Relaxed structures from a DFT study of interstitial Na at the perfect basal screw dislocation in GaN (P63mc)

They can include metastable forms and reference structures, such as a clean host or a free molecule. Learned potentials proposed many of the starting structures, and made any amorphous part.

The defect in the perfect supercell (Ga288N288Na), relaxed in r2SCAN:
577
Lattice="16.5425 -15.5511 0 16.5425 15.5511 0 0 0 12.7345" pbc="T T T"
N 12.867 -8.418 -0.001
N 18.38 -8.412 -0.001
N 23.894 -8.415 -0.001
Ga 9.194 -7.784 0
Ga 20.219 -7.771 -0.001
N 9.198 -5.831 -0.001
N 14.707 -5.824 -0.001
N 20.219 -5.823 0
N 25.73 -5.826 0
Ga 12.869 -5.187 -0.001
Ga 18.381 -5.183 -0.001
Ga 23.893 -5.185 0
N 12.871 -3.235 -0.001
N 18.381 -3.232 0
N 23.892 -3.233 0
N 29.403 -3.237 0
Ga 14.709 -2.595 -0.001
Ga 20.218 -2.592 0
Ga 25.728 -2.596 0
N 3.669 -0.627 0.013
N 14.711 -0.642 0
N 20.219 -0.64 0
N 25.729 -0.643 0.001
Ga 12.876 -0.005 -0.001
Ga 18.382 -0.002 0
Ga 23.891 -0.003 0
Ga 29.397 -0.007 0
N 12.871 1.948 -0.001
N 18.381 1.952 0
N 23.892 1.95 0
Ga 14.709 2.588 0
Ga 20.218 2.59 0
Ga 25.728 2.588 0
N 9.193 4.541 0
N 14.706 4.541 0
N 20.219 4.544 0
N 25.732 4.541 0
Ga 12.868 5.178 0
Ga 18.381 5.18 0
Ga 23.894 5.179 0
N 12.864 7.131 0
N 18.381 7.136 0
N 23.896 7.134 0
Ga 9.191 7.773 0
Ga 14.702 7.767 0.001
Ga 20.219 7.772 0
N 14.699 9.721 0.002
N 20.219 9.731 0.001
Ga 12.861 10.36 0
Ga 18.379 10.361 -0.001
N 15.596 -13.601 1.592
Ga 17.387 -12.91 1.591
N 11.947 -11.011 1.592
N 17.455 -10.988 1.592
Ga 15.606 -10.355 1.592
Ga 21.148 -10.357 1.591
N 10.112 -8.421 1.591
N 15.622 -8.411 1.591
N 21.138 -8.412 1.591
Ga 11.949 -7.78 1.592
Ga 17.46 -7.772 1.591
Ga 22.978 -7.773 1.591
N 6.437 -5.823 1.592
N 11.952 -5.828 1.592
N 17.463 -5.823 1.592
N 22.975 -5.823 1.592
Ga 10.115 -5.192 1.592
Ga 15.625 -5.184 1.592
Ga 21.137 -5.183 1.592
Ga 26.648 -5.188 1.592
N 4.607 -3.222 1.591
N 10.117 -3.238 1.592
N 15.626 -3.233 1.591
N 21.136 -3.232 1.591
N 26.647 -3.235 1.591
Ga 6.474 -2.649 1.591
Ga 11.956 -2.598 1.592
Ga 17.463 -2.593 1.591
Ga 22.973 -2.593 1.591
Ga 28.483 -2.599 1.592
N 6.554 -0.691 1.592
N 0.932 -0.627 1.591
N 11.96 -0.645 1.592
N 17.464 -0.641 1.592
N 22.974 -0.641 1.591
N 28.485 -0.645 1.592
Ga 4.791 -0.104 1.591
Ga 10.128 -0.006 1.592
Ga 15.628 -0.003 1.592
Ga 21.136 -0.002 1.591
Ga 26.645 -0.004 1.591
Ga 32.156 -0.004 1.591
Na 2.76 0.928 1.593
N 4.635 1.943 1.591
N 10.116 1.946 1.592
N 26.648 1.949 1.591
N 15.626 1.95 1.591
N 21.137 1.952 1.591
Ga 6.463 2.599 1.591
Ga 11.956 2.587 1.592
Ga 17.463 2.589 1.591
Ga 22.973 2.589 1.591
Ga 28.482 2.588 1.591
N 6.439 4.546 1.592
N 11.949 4.54 1.592
N 17.462 4.543 1.592
N 22.975 4.543 1.591
Ga 10.113 5.181 1.592
Ga 15.625 5.178 1.592
Ga 21.138 5.181 1.591
Ga 26.65 5.178 1.591
N 10.108 7.132 1.591
N 15.624 7.133 1.592
N 21.138 7.137 1.591
Ga 11.946 7.77 1.592
Ga 17.461 7.771 1.591
Ga 22.977 7.77 1.591
N 11.943 9.723 1.592
N 17.46 9.73 1.592
Ga 15.619 10.359 1.592
Ga 21.142 10.362 1.591
N 15.62 12.317 1.591
Ga 17.454 12.95 1.591
N 18.362 -13.609 3.214
Ga 14.685 -12.96 3.192
N 14.702 -11.009 3.185
N 20.222 -10.988 3.188
Ga 12.861 -10.37 3.185
Ga 18.376 -10.356 3.191
N 12.867 -8.418 3.184
N 18.381 -8.412 3.184
N 23.894 -8.416 3.184
Ga 9.194 -7.784 3.184
Ga 14.703 -7.774 3.185
Ga 20.22 -7.771 3.184
N 9.198 -5.831 3.184
N 14.707 -5.824 3.184
N 20.219 -5.823 3.183
N 25.73 -5.826 3.183
Ga 7.361 -5.202 3.19
Ga 12.869 -5.187 3.184
Ga 18.381 -5.183 3.184
Ga 23.893 -5.185 3.183
N 7.369 -3.249 3.195
N 12.871 -3.235 3.184
N 18.381 -3.232 3.183
N 23.892 -3.233 3.183
N 29.403 -3.237 3.183
Ga 3.68 -2.6 3.187
Ga 9.208 -2.604 3.188
Ga 14.709 -2.595 3.184
Ga 20.218 -2.592 3.183
Ga 25.728 -2.596 3.183
N 3.669 -0.627 3.169
N 9.221 -0.649 3.191
N 14.711 -0.642 3.184
N 20.219 -0.64 3.183
N 25.729 -0.643 3.182
N 31.244 -0.645 3.185
Ga 7.404 -0.004 3.209
Ga 12.876 -0.005 3.185
Ga 18.382 -0.002 3.183
Ga 23.891 -0.003 3.183
Ga 29.397 -0.007 3.183
N 7.365 1.946 3.187
N 12.87 1.948 3.184
N 29.399 1.946 3.185
N 18.381 1.952 3.183
N 23.892 1.95 3.183
Ga 3.714 2.642 3.245
Ga 9.206 2.59 3.185
Ga 14.709 2.588 3.183
Ga 20.218 2.59 3.183
Ga 25.728 2.588 3.183
N 9.193 4.541 3.184
N 14.705 4.541 3.183
N 20.219 4.544 3.183
N 25.732 4.541 3.183
Ga 7.359 5.186 3.186
Ga 12.868 5.178 3.184
Ga 18.381 5.18 3.183
Ga 23.894 5.179 3.183
N 12.864 7.131 3.183
N 18.381 7.136 3.183
N 23.896 7.134 3.183
Ga 9.191 7.773 3.184
Ga 14.702 7.767 3.182
Ga 20.219 7.772 3.183
N 14.699 9.721 3.181
N 20.219 9.731 3.183
Ga 12.861 10.36 3.183
Ga 18.379 10.361 3.184
N 18.376 12.328 3.19
Ga 14.695 12.948 3.185
Ga 1.74 -0.105 3.346
N 15.613 -13.606 4.78
Ga 17.445 -12.951 4.794
N 11.946 -11.011 4.776
N 17.458 -11.005 4.779
Ga 15.617 -10.365 4.778
Ga 21.147 -10.354 4.788
N 10.111 -8.42 4.776
N 15.624 -8.415 4.775
N 21.139 -8.41 4.777
Ga 11.948 -7.78 4.776
Ga 17.46 -7.772 4.777
Ga 22.979 -7.773 4.776
N 6.434 -5.829 4.777
N 11.952 -5.828 4.776
N 17.463 -5.823 4.776
N 22.975 -5.823 4.775
Ga 10.115 -5.192 4.777
Ga 15.625 -5.184 4.776
Ga 21.137 -5.183 4.775
Ga 26.648 -5.189 4.775
N 4.598 -3.234 4.775
N 10.118 -3.239 4.779
N 15.626 -3.233 4.775
N 21.136 -3.232 4.775
N 26.646 -3.236 4.775
Ga 6.441 -2.603 4.777
Ga 11.957 -2.598 4.777
Ga 17.464 -2.593 4.775
Ga 22.973 -2.594 4.775
Ga 28.482 -2.599 4.775
N 6.438 -0.645 4.771
N 11.961 -0.645 4.779
N 17.465 -0.641 4.775
N 22.973 -0.641 4.774
N 28.483 -0.645 4.774
Ga 4.601 -0.005 4.778
Ga 10.13 -0.005 4.784
Ga 15.628 -0.003 4.776
Ga 21.136 -0.002 4.774
Ga 26.643 -0.005 4.774
Ga 32.114 -0.005 4.798
N 10.117 1.947 4.778
N 15.626 1.95 4.775
N 26.646 1.948 4.776
N 4.611 1.95 4.796
N 21.137 1.951 4.774
Ga 6.453 2.591 4.783
Ga 11.955 2.588 4.776
Ga 17.463 2.589 4.775
Ga 22.973 2.589 4.774
Ga 28.48 2.588 4.777
N 6.436 4.542 4.775
N 11.949 4.54 4.775
N 17.462 4.543 4.774
N 22.975 4.542 4.775
Ga 10.113 5.18 4.776
Ga 15.624 5.178 4.775
Ga 21.137 5.179 4.774
Ga 26.649 5.179 4.776
N 10.108 7.132 4.775
N 15.622 7.133 4.775
N 21.138 7.134 4.774
Ga 11.946 7.769 4.775
Ga 17.46 7.768 4.775
Ga 22.977 7.767 4.776
N 11.943 9.722 4.775
N 17.459 9.726 4.775
Ga 15.612 10.347 4.777
Ga 21.141 10.359 4.776
N 15.604 12.301 4.779
Ga 17.439 12.9 4.803
N 0.855 -0.694 4.868
N 18.379 -13.605 6.372
Ga 14.691 -12.961 6.372
N 14.702 -11.01 6.368
N 20.217 -11.009 6.368
Ga 12.862 -10.37 6.368
Ga 18.38 -10.363 6.37
N 12.867 -8.419 6.367
N 18.381 -8.415 6.367
N 23.894 -8.418 6.367
Ga 9.191 -7.782 6.367
Ga 14.704 -7.777 6.368
Ga 20.218 -7.771 6.369
N 9.193 -5.828 6.367
N 14.707 -5.826 6.367
N 20.219 -5.822 6.367
N 25.729 -5.827 6.367
Ga 7.356 -5.192 6.368
Ga 12.87 -5.188 6.368
Ga 18.381 -5.182 6.367
Ga 23.893 -5.185 6.367
N 7.356 -3.236 6.368
N 12.872 -3.236 6.369
N 18.382 -3.232 6.367
N 23.89 -3.234 6.367
N 29.397 -3.24 6.369
Ga 3.676 -2.604 6.369
Ga 9.197 -2.6 6.368
Ga 14.71 -2.595 6.368
Ga 20.219 -2.592 6.367
Ga 25.726 -2.596 6.366
N 31.219 -0.652 6.379
N 3.671 -0.646 6.364
N 9.195 -0.645 6.367
N 14.711 -0.642 6.368
N 20.219 -0.64 6.367
N 25.726 -0.643 6.365
Ga 1.836 -0.004 6.403
Ga 7.36 -0.007 6.37
Ga 12.876 -0.004 6.37
Ga 18.382 -0.002 6.367
Ga 23.889 -0.003 6.366
Ga 29.384 -0.006 6.372
N 7.361 1.946 6.37
N 12.871 1.948 6.368
N 23.891 1.95 6.366
N 29.4 1.947 6.369
N 18.381 1.951 6.366
Ga 3.676 2.592 6.379
Ga 9.2 2.587 6.369
Ga 14.709 2.587 6.367
Ga 20.219 2.589 6.366
Ga 25.727 2.588 6.367
N 9.192 4.539 6.367
N 14.705 4.54 6.367
N 20.219 4.542 6.366
N 25.731 4.541 6.367
Ga 7.357 5.182 6.369
Ga 12.868 5.177 6.367
Ga 18.381 5.178 6.366
Ga 23.894 5.178 6.367
N 12.864 7.13 6.367
N 18.381 7.133 6.366
N 23.896 7.132 6.367
Ga 9.19 7.772 6.367
Ga 14.701 7.764 6.368
Ga 20.221 7.766 6.367
N 14.697 9.718 6.369
N 20.222 9.721 6.367
Ga 18.382 10.345 6.372
Ga 12.859 10.357 6.368
N 18.384 12.299 6.377
Ga 14.687 12.945 6.372
N 15.618 -13.606 7.958
Ga 17.451 -12.958 7.959
N 11.945 -11.01 7.959
N 17.459 -11.009 7.959
Ga 15.62 -10.367 7.959
Ga 21.14 -10.366 7.959
N 10.11 -8.419 7.959
N 15.624 -8.417 7.959
N 21.137 -8.416 7.958
Ga 11.948 -7.78 7.959
Ga 17.461 -7.774 7.959
Ga 22.976 -7.776 7.959
N 6.436 -5.827 7.959
N 11.95 -5.827 7.959
N 17.463 -5.824 7.959
N 22.974 -5.825 7.959
Ga 10.113 -5.19 7.959
Ga 15.626 -5.185 7.959
Ga 21.138 -5.183 7.959
Ga 26.646 -5.19 7.959
N 4.598 -3.236 7.958
N 10.114 -3.237 7.959
N 15.628 -3.234 7.959
N 21.136 -3.232 7.958
N 26.642 -3.237 7.959
Ga 6.438 -2.601 7.959
Ga 11.953 -2.597 7.959
Ga 17.464 -2.593 7.959
Ga 22.973 -2.593 7.959
Ga 28.476 -2.6 7.959
N 0.902 -0.655 7.958
N 6.435 -0.646 7.959
N 11.953 -0.644 7.959
N 17.466 -0.641 7.959
N 22.973 -0.641 7.959
N 28.47 -0.647 7.959
Ga 4.601 -0.008 7.958
Ga 10.117 -0.006 7.959
Ga 15.63 -0.003 7.959
Ga 21.136 -0.002 7.959
Ga 26.636 -0.004 7.959
Ga 32.148 -0.008 7.959
N 4.599 1.945 7.958
N 10.116 1.946 7.959
N 26.644 1.949 7.959
N 15.627 1.95 7.959
N 21.136 1.951 7.958
Ga 6.44 2.589 7.959
Ga 11.954 2.587 7.959
Ga 17.464 2.588 7.959
Ga 22.973 2.588 7.959
Ga 28.479 2.589 7.959
N 6.433 4.54 7.959
N 11.948 4.539 7.959
N 17.463 4.542 7.959
N 22.975 4.541 7.959
Ga 10.112 5.179 7.959
Ga 15.624 5.175 7.959
Ga 21.138 5.178 7.959
Ga 26.649 5.18 7.959
N 10.107 7.131 7.959
N 15.621 7.128 7.959
N 21.139 7.132 7.959
Ga 11.945 7.768 7.959
Ga 17.459 7.762 7.959
Ga 22.977 7.769 7.959
N 11.941 9.721 7.959
N 17.457 9.715 7.959
Ga 15.618 10.353 7.959
Ga 21.141 10.358 7.959
N 15.617 12.309 7.959
Ga 17.453 12.94 7.959
N 18.378 -13.605 9.545
Ga 14.691 -12.961 9.545
N 14.702 -11.01 9.55
N 20.217 -11.009 9.55
Ga 18.379 -10.363 9.548
Ga 14.704 -7.776 9.55
Ga 20.218 -7.771 9.548
Ga 7.356 -5.192 9.55
Ga 12.87 -5.188 9.55
N 7.356 -3.236 9.55
N 12.872 -3.236 9.549
N 29.397 -3.24 9.549
Ga 3.676 -2.604 9.549
Ga 9.197 -2.6 9.55
Ga 14.71 -2.595 9.55
N 31.218 -0.652 9.538
N 14.711 -0.642 9.55
Ga 1.836 -0.004 9.515
Ga 7.361 -0.007 9.547
Ga 12.876 -0.004 9.548
Ga 29.384 -0.006 9.545
N 7.361 1.946 9.547
N 12.871 1.948 9.55
N 29.4 1.947 9.549
Ga 3.675 2.592 9.538
Ga 9.2 2.587 9.548
Ga 7.357 5.182 9.549
Ga 14.701 7.764 9.55
N 14.697 9.718 9.549
Ga 18.382 10.345 9.546
Ga 12.858 10.357 9.55
N 18.384 12.299 9.54
Ga 14.687 12.945 9.546
Ga 12.862 -10.37 9.55
N 12.868 -8.418 9.55
N 18.381 -8.414 9.55
N 23.894 -8.418 9.55
Ga 9.191 -7.782 9.55
N 9.193 -5.828 9.55
N 14.707 -5.825 9.55
N 20.219 -5.822 9.55
N 25.729 -5.827 9.551
Ga 18.381 -5.183 9.55
Ga 23.893 -5.185 9.55
N 18.382 -3.232 9.55
N 23.89 -3.234 9.551
Ga 20.219 -2.592 9.55
Ga 25.727 -2.596 9.551
N 3.671 -0.645 9.552
N 9.195 -0.645 9.55
N 20.219 -0.64 9.551
N 25.726 -0.643 9.552
Ga 18.382 -0.002 9.551
Ga 23.889 -0.003 9.552
N 23.891 1.95 9.551
N 18.381 1.951 9.551
Ga 14.709 2.587 9.551
Ga 20.219 2.589 9.551
Ga 25.727 2.588 9.551
N 9.192 4.539 9.55
N 14.705 4.54 9.551
N 20.219 4.543 9.551
N 25.731 4.541 9.551
Ga 12.868 5.177 9.551
Ga 18.381 5.178 9.551
Ga 23.894 5.178 9.55
N 12.864 7.13 9.551
N 18.381 7.133 9.552
N 23.896 7.132 9.55
Ga 9.19 7.772 9.55
Ga 20.22 7.766 9.55
N 20.222 9.721 9.55
N 0.855 -0.693 11.049
N 15.613 -13.606 11.137
Ga 17.446 -12.951 11.124
N 11.946 -11.011 11.142
N 17.458 -11.005 11.139
Ga 15.617 -10.365 11.14
Ga 21.147 -10.353 11.13
N 10.111 -8.42 11.141
N 15.624 -8.415 11.142
N 21.139 -8.409 11.14
Ga 11.948 -7.78 11.142
Ga 17.46 -7.772 11.14
Ga 22.979 -7.773 11.141
N 6.434 -5.829 11.14
N 11.952 -5.828 11.142
N 17.463 -5.823 11.142
N 22.975 -5.823 11.143
Ga 10.115 -5.192 11.14
Ga 15.625 -5.184 11.142
Ga 21.137 -5.183 11.142
Ga 26.648 -5.189 11.142
N 4.598 -3.233 11.142
N 10.119 -3.239 11.138
N 15.627 -3.233 11.142
N 21.136 -3.232 11.143
N 26.646 -3.236 11.143
Ga 6.441 -2.603 11.14
Ga 11.957 -2.598 11.14
Ga 17.464 -2.593 11.142
Ga 22.973 -2.594 11.143
Ga 28.482 -2.599 11.142
N 6.438 -0.645 11.146
N 11.961 -0.645 11.139
N 17.465 -0.641 11.143
N 22.973 -0.641 11.143
N 28.482 -0.645 11.144
Ga 4.601 -0.005 11.139
Ga 10.13 -0.005 11.134
Ga 15.628 -0.003 11.142
Ga 21.136 -0.002 11.143
Ga 26.643 -0.005 11.143
Ga 32.114 -0.005 11.12
N 10.117 1.947 11.14
N 15.626 1.95 11.143
N 26.646 1.948 11.142
N 4.611 1.95 11.121
N 21.136 1.951 11.143
Ga 6.453 2.591 11.135
Ga 11.956 2.588 11.141
Ga 17.464 2.589 11.143
Ga 22.973 2.589 11.143
Ga 28.48 2.588 11.14
N 6.436 4.542 11.142
N 11.949 4.54 11.143
N 17.462 4.543 11.143
N 22.975 4.542 11.143
Ga 10.113 5.18 11.141
Ga 15.624 5.178 11.143
Ga 21.137 5.179 11.143
Ga 26.649 5.179 11.142
N 10.108 7.132 11.142
N 15.623 7.133 11.143
N 21.138 7.134 11.144
Ga 11.946 7.769 11.143
Ga 17.46 7.768 11.143
Ga 22.977 7.767 11.141
N 11.943 9.722 11.143
N 17.458 9.726 11.143
Ga 15.612 10.347 11.141
Ga 21.141 10.359 11.141
N 15.604 12.301 11.138
Ga 17.44 12.9 11.114
Ga 1.74 -0.104 12.572
N 18.363 -13.608 12.703
Ga 14.685 -12.96 12.725
N 14.703 -11.009 12.733
N 20.222 -10.987 12.73
Ga 12.861 -10.37 12.733
Ga 18.376 -10.357 12.727
Ga 14.703 -7.774 12.732
Ga 7.361 -5.202 12.728
N 7.369 -3.249 12.723
Ga 3.68 -2.6 12.73
Ga 9.208 -2.604 12.73
N 9.222 -0.65 12.727
N 31.244 -0.645 12.733
Ga 7.404 -0.004 12.708
N 7.365 1.946 12.73
N 29.399 1.946 12.732
Ga 3.714 2.643 12.672
Ga 9.206 2.59 12.732
Ga 7.359 5.186 12.732
N 18.376 12.328 12.727
Ga 14.695 12.948 12.733
